DFT results

crystal; symmetry; method; remark; highest-frequency Γ mode without LO–TO splitting [1/cm]
Be3ZnTe4; P-43m; HSE06; without LO-TO splitting; 502